Computed values

[r²SCAN+rVV10] NbF5 on unpassivated, bare Cu(111), associative (non-dissociative) adsorption at 1.14 nm⁻²: net Bader charge of the adsorbate = -0.27 e, Φ(with adsorbate) − Φ(without adsorbate) = 0.23 eV